DFT results

WS2 monolayer supported on a polar α-In2Se3-like Al2Se3 monolayer, 2×2 on √3×√3 cells, rotated by 30°, the polar layer strained to fit, as the polar layer's dipole switches from away from WS2 to toward it / HSE06 on r2SCAN+rVV10 geometries (remark: not checked against measurements) / change in ΔEV (EV of WS2 minus EV of the polar layer): -1.926 eV / change in ΔEC (EC of WS2 minus EC of the polar layer): -2.016 eV / relative electrostatic potential shift ΔV_avg (WS2 atomic-site average minus polar-layer atomic-site average): 1.995 V
a-Al2O3 (7.2 OH/nm²), inhibitor layer of acetylacetone (enol) (bound by Hacac + OH* → C5H7O2* + H2O), 1.11 nm² supercell / HSE06-D3(BJ)//r2SCAN+rVV10 (remark: r2SCAN+rVV10 missed its lab check on layers' densities and losses; one patch of a glass that a learned potential made; the slab has a lower form) / coverage-dependent reaction energy per added molecule (0 to 0.9 molecules per nm²): -0.71 eV / coverage-dependent reaction energy per added molecule (0.9 to 1.8 molecules per nm²): -0.64 eV / coverage-dependent reaction energy per added molecule (1.8 to 2.7 molecules per nm²): -0.01 eV / coverage-dependent reaction energy per added molecule (2.7 to 3.6 molecules per nm²): 0.13 eV / coverage-dependent reaction energy per added molecule (3.6 to 4.5 molecules per nm²): 1.17 eV
methylated amorphous SiO2 (a model of SiOCH), with 2.8 Si-CH3 and 1.4 OH per nm², carrying the product of O-H* + Ru(cymene)(chd) → O-Ru(cymene)(chd·H)*, reaction Ru(cymene)(chd·H)* + H2 → RuH(cymene)* + chd·H2, 1.45 nm² cell, gas at 10 Pa / transition-state theory on optB88-vdW//r2SCAN+rVV10 (remark: not checked against measurements; one patch of a glass that a learned potential made; the slab may have a lower form) / log10 of the desorption rate constant of the gaseous product in s⁻¹ at 250 °C: 12.2
Al-doped monoclinic ZrO2 (P21/c) with Al on 6.25% of cation sites and charge-compensating vacancies on 1.56% of O sites, film constrained in plane to the (001) net of the polar phase, biaxially strained by +3%, own lowest-energy orientation, alloy modeled by one Zr30Al2O63 SQS / GGA-PBEsol (remark: not checked against measurements) / direction-averaged clamped-strain static permittivity: 20.1 / εr,⊥ (static, clamped), long axis and twofold axis in the film's plane: 22.2 / orientationally averaged ε∞: 5.14 / smallest principal component of the clamped static dielectric tensor: 17.4 / intermediate principal value of the clamped static dielectric tensor: 20.7 / largest principal static dielectric constant at fixed strain: 22.4
interstitial H in amorphous In-Ga-Zn-O with an In:Ga:Zn atomic ratio of 3:2:1, averaged over sites / HISS (remark: a learned potential made the glass; not checked against measurements; only 14 of 32 sites gave a value; in r2SCAN it would probably ionise first at some sites; a larger cell would probably lower r2SCAN's barrier at some sites) / Ea,min of the single hop from H on metal to hydroxyl, q = -1: 1.13 eV
SiH2(OH)-GeH3 + CH3C(O)OOH reaction in water (Si-Ge bond oxidation, cluster model of SiGe), +3 explicit H2O, 1 M etchant, 1-step oxidation, alternative to the lowest route found / ωB97M-V/C-PCM//B3LYP-D4 (remark: this method missed its lab check; ωB97M-V's barriers for Ge and SiGe are far above those from measured etch rates) / overall free-energy barrier ΔG‡ (25 °C, largest climb from the reactants or any earlier minimum): 108.3 kJ mol⁻¹
thermal ALD of Al3Ti on its own Al-terminated (110) face with the titanium precursor Ti(CH3CH(CH3)O)4 followed by the co-reactants Al(CH3)2Cl and then H2, doses: 10 Pa for 2 s then 100 Pa for 10 s then 100 Pa for 10 s, with 5 s purges / a mean-field microkinetic model on optB88-vdW//rev-vdW-DF2 (worse than guessing on published processes) (remark: this model missed its lab check; the model has no sink for the precursor's carbon, so any that stays limits growth; saturation is unsure, as dense layers rebuild the surface; no growth of Al3Ti, with solid Al2O3 favoured; that may be false, as this functional puts deposition too far uphill) / net Al deposition per ALD cycle at 300 °C: 0.00 atoms/nm² / net Ti deposition per ALD cycle at 300 °C: 0.00 atoms/nm²
Si2H6 adsorbed on I-precovered (6.5 nm⁻²) Si-terminated TaSi2(10-12), surface cell area 1.53 nm² / rev-vdW-DF2 (remark: the surface itself rearranges; an adsorbed state may be short-lived; the search may have missed a lower arrangement of the layer) / longest Si–H bond in the adsorbed species: 1.50 Å / Si–Si bond length in the adsorbate: 2.35 Å
the aqueous cleavage of the Si-N bond of Si(NH2)3-NHSi(OH)3 (a cluster model of silicon nitride) by HF2⁻, 3 further explicit waters, etchant at 1 mol/L, associative path / PBE0-D3(BJ)/SMD//B3LYP-D4 (remark: this method missed its lab check) / free energy of adduct intermediate IM3 with respect to the isolated reactants at 25 °C: -4.1 kJ mol⁻¹ / ΔG(TS4) vs. separated reactants (Si–N cleavage, 25 °C): 2.1 kJ mol⁻¹ / Gibbs free energy of the product complex relative to the separated reactants at 25 °C: -50.0 kJ mol⁻¹
initially bare β-Si3N4(10-10), after replacing 2 N by 3 O at 2.3 places per nm², 1.32 nm² cell / rev-vdW-DF2//r2SCAN+rVV10 (remark: a rebuilt layer, which a real surface needn't reach) / ΔE_vac vs. the unmodified surface (referenced to the potential deep in the slab): -0.22 eV
Y-doped wurtzite Al0.75Sc0.25N with Y on 16.7% of cation sites, (0001) thin film, 0% epitaxial strain, one Al28Sc12Y8N48 SQS supercell, lowest unconstrained path found for ferroelectric switching of 48 f.u. / HSE06 on r2SCAN+rVV10 geometries (remark: not checked against measurements) / activation barrier for ferroelectric switching: 45.9 meV per formula unit
wurtzite GaN with Mg on 25% of the cation sites and Zr on 25% of the cation sites, stress-free, one quasi-random Ga24Mg12Zr12N48 cell / HSE (remark: not checked against measurements) / vL along c at constant D: 6.62 km s⁻¹
EI fragmentation Cr(CO)4 + e⁻ → [CO]⁺ + Cr(CO)3 + 2e⁻ (gas phase) / r2SCAN-D4//ωB97X-D3(BJ) (remark: the double hybrid and the other functionals disagree; a ground state's spin is unsure) / 0 K thermochemical limit for the reaction: 15.81 eV
bare Si(100), with buckled dimers (p(2×2)), band of the symmetric C-H stretch of CH3 bonded to C (4 modes per cell) at the reacting site after the step Hf(NEtMe)4 → Hf(NEtMe)3* + NEtMe*, 1.2 nm² cell / GGA-PBEsol (remark: the product may have lower forms) / ω_harm (intensity-weighted mean): 2932 cm^-1
the aqueous equilibrium C6H13NO4 ⇌ C6H12NO4⁻ + H⁺, ligand, in any protonation state: bicinate / ωB97M-V/SMD//B3LYP-D4 with 12 explicit outer waters (remark: the method's mean absolute error on like measurements is 1.1 log units) / acid dissociation exponent at 25 °C: 8.7 / standard Gibbs free energy change for the reaction at 25 °C: 49.5 kJ mol⁻¹
gas-phase dissociative ionization e⁻ + In(OEt) → In + OEt⁺ (rearranged) + 2 e⁻ / B2GP-PLYP-D3(BJ)//ωB97X-D3(BJ) (remark: not checked against measurements) / 0 K thermochemical limit for the reaction: 9.77 eV
ligand dissociation over Si-terminated CoSi2(111) (*Co(CH3NC(CH2)NCH3) → *Co + *CH3NC(CH2)NCH3) / harmonic transition-state theory on RPBE//rev-vdW-DF2 (remark: no saddle was found on the path) / log₁₀ of the forward rate constant kf (s⁻¹) at 200 °C: 12.0 / log₁₀ of the forward rate constant kf (s⁻¹) at 300 °C: 12.3 / log₁₀ of the forward rate constant kf (s⁻¹) at 400 °C: 12.5 / 300 °C reverse rate constant per site at unit coverages, log10(k/s⁻¹): 8.6
AlH2(N(CH3)2) on the Al/Ni-terminated NiAl(110) surface / rev-vdW-DF2 / ΔZPE of adsorption: 0.05 eV / net atoms-in-molecules (AIM) charge of the adsorbate: -0.02 e / work function change upon adsorption at one adsorbate per 0.94 nm²: -0.51 eV / highest harmonic wavenumber of the adsorbate: 2994 cm^-1
*CCHCHCHC → *CCHCHCC + *H on the Al/Co-terminated CoAl(110) facet / r2SCAN+rVV10//rev-vdW-DF2 (remark: the same calculation in rev-vdW-DF2 missed its lab check; the energy of spin polarization is rev-vdW-DF2's; the slab's lower magnetic state isn't used) / energy barrier for the surface reaction from the adsorbed initial state: 1.78 eV
bcc Mo(110)/Cl (12.5 atoms/nm²)/bcc Mo(110) interface, bottom-to-top order, close-packed directions parallel / GGA-PBEsol (remark: the same calculation in r2SCAN missed its lab check; an idealized interface; a small or negative work is unsure) / work of separation W_sep at the weakest plane: 0.01 J m⁻²
3C-SiC (F-43m) with Sn on 6.25% of the Si sites (3.0×10²¹ cm⁻³), periodic array of neutral dopants, at the undoped r2SCAN lattice / r²SCAN (remark: not checked against measurements) / ⟨Δa/a⟩ expected on full cell relaxation: 0.997 % / relative change in lattice parameter per unit dopant concentration: 3.30 Å^3 / calculated shift in band-gap energy when only the dopants' lattice strain is included: 0.019 eV
hexagonal lanthanum sesquioxide (P-3m1, No. 164), Si_La, most stable geometry for each charge state / DD-r2SCAN (remark: not checked against measurements) / minimum eigenvalue of the elastic dipole tensor P(q = +1), electron chemical potential at the VBM (positive for a defect that expands the host): -11.7 eV / intermediate principal value of the elastic dipole tensor (positive = expansive) for charge state +1, Fermi level at the VBM: -11.7 eV / largest elastic dipole eigenvalue at charge +1, Fermi energy at the valence-band maximum (positive if the lattice expands): 3.9 eV
fcc Cu(110) roughened by a half-monolayer strip of its own atoms between two straight steps, steps spaced roughly 14.3 Å apart, supercell area A = 72 Å² / r2SCAN + Boltzmann transport (remark: this method missed its lab check) / drift-momentum loss fraction 1 − p on electron scattering (specular = 0): 0.231 / surface-scattering contribution to the resistivity–thickness product per surface, thick-film limit, averaged over current directions: 3.03 μΩ cm nm / (ρ − ρ_bulk)·t per surface of a thick film (current along [1-10], ∥ steps): 0.82 μΩ cm nm / excess resistivity–thickness product per surface in the thick-film limit, with current along [001] normal to the step edges: 5.23 μΩ cm nm
anatase cell of 8 TiO2 units with 1 Y and 1 Ta occupying Ti positions, lowest-energy configuration found, zero stress, space group P1 / r2SCAN+rVV10 (remark: not checked against measurements) / average Ti bond length: 1.939 Å / min. Ti bond length: 1.791 Å / ECN of Ti: 5.7 / largest titanium shift from the ideal position: 0.29 Å / average Y bond length: 2.214 Å / min. Y bond length: 2.137 Å
Si(OH)2F–OSiH3 + H2O (aqueous Si–O cleavage, SiO2 cluster model), associative pathway in pure water, 3 extra explicit H2O / LC-ωPBE-D3(BJ)/SMD//B3LYP-D4 (remark: this method missed its lab check) / G_rel of the reactant complex (RC) at 25 °C, with the infinitely separated reactants set to zero: 9.2 kJ mol⁻¹ / Gibbs free energy change at 25 °C from the separated reactants to transition state 1 (Si-O bond-forming step): 39.2 kJ mol⁻¹ / ΔG of the first intermediate (adduct) vs. separated reactants at 25 °C: 25.8 kJ mol⁻¹ / free energy of intermediate 2 (an adduct) with respect to the isolated reactants at 25 °C: 45.8 kJ mol⁻¹ / G_rel of the 3rd TS (H transfer, T = 25 °C, zero at separated reactants): 45.9 kJ mol⁻¹ / free energy of adduct intermediate IM3 with respect to the isolated reactants at 25 °C: 48.5 kJ mol⁻¹
surface reaction SiCl3CH2CHCH2* → SiCl2CH2CHCH2* + Cl* on the Si-terminated PtSi(011) surface (axes b < a < c) / harmonic transition-state theory on r2SCAN+rVV10//rev-vdW-DF2 (remark: the same calculation in rev-vdW-DF2 missed its lab check on barriers) / log₁₀ of the forward rate constant kf (s⁻¹) at 200 °C: 2.9 / log₁₀ of the forward rate constant kf (s⁻¹) at 300 °C: 4.7 / log₁₀ of the forward rate constant kf (s⁻¹) at 400 °C: 5.9 / 300 °C reverse rate constant per site at unit coverages, log10(k/s⁻¹): -5.7 / log10 of the reaction probability per gas-surface collision at 300 °C: 0.0
one Mn atom on free-standing monolayer 1H-TaS2 with one S vacancy in the upper face / rev-vdW-DF2 (remark: the same calculation in r2SCAN+rVV10 missed its lab check) / E_sheet + E_free atom − E_sheet+atom at the most stable site: 3.20 eV / relative energy of the permeation transition state (reference: isolated atom): -0.95 eV / energy at the most stable site relative to bulk Mn: 0.73 eV / energy relative to bulk Mn at the transition state for passing through: 2.99 eV / lowest-energy-site energy with respect to an adatom on the pristine monolayer: 0.41 eV / energy at the through-sheet saddle point with respect to an adatom on the defect-free sheet: 2.67 eV
3C-SiC (F-43m) with P on 6.25% of the Si sites (3.0×10²¹ cm⁻³), periodic array of neutral dopants, at the undoped r2SCAN lattice, no spin-orbit coupling / r²SCAN (remark: the same calculation in HSE06 missed its lab check) / optical effective mass of the undoped host in the rigid-band approximation at the same electron concentration: 0.413 m₀ / ħω_p (unscreened, undoped host in the RBA, equal electron density): 3.18 eV
amorphous indium gallium zinc oxide with an atomic ratio of In:Ga:Zn = 1:3:2, O atom (bonded to 3 Ga; 2.98 Å from the defect) at an O vacancy (charge 0; the missing O was bonded to 3 Ga; nearest metals Ga at 1.4 Å, Ga at 1.7 Å, Ga at 1.9 Å, Zn at 3.5 Å and Zn at 3.5 Å) / LAK on r2SCAN geometries (remark: such values missed their lab check; a learned potential made the glass) / C_Q (e²qQ/h) of ¹⁷O: 5.46 MHz
a-HfO2 (6.7 OH/nm²), HfCl4 adsorbed on a full inhibitor layer of acetic acid (bound by AcOH + OH* → C2H3O2* + H2O; 6.7 per nm²), less one molecule per cell,, 1.19 nm² supercell / transition-state theory on rev-vdW-DF2//r2SCAN+rVV10 (remark: not checked against measurements; one patch of a glass that a learned potential made; with estimated vibrations) / Arrhenius E_des for intact molecular desorption at 250 °C: 1.37 eV / decadic logarithm of the molecular desorption rate constant in s⁻¹ at 150 °C: 1.9 / decadic logarithm of the molecular desorption rate constant in s⁻¹ at 250 °C: 5.0 / decadic logarithm of the molecular desorption rate constant in s⁻¹ at 350 °C: 7.1
an isolated pair of neutral Br and Tl atoms, lowest electronic state found, relative to the separate atoms / scalar-relativistic MP2 (remark: not checked against measurements; lacks spin-orbit coupling, which matters here) / interatomic potential at 1.8 Å: 5.296 eV / interatomic potential at 2 Å: -0.244 eV / interatomic potential at 2.2 Å: -2.762 eV
Mg-doped polar orthorhombic HfO2 (Pca2₁) with Mg on 6.25% of cation sites and charge-compensating vacancies on 3.12% of O sites, (111) film, εxx = εyy = 0%, single SQS cell (Hf30Mg2O62) / r2SCAN+rVV10 / mean Bader net atomic charge on magnesium: 1.77 e / mean Bader net atomic charge on hafnium: 2.72 e / mean Bader net atomic charge on oxygen: -1.38 e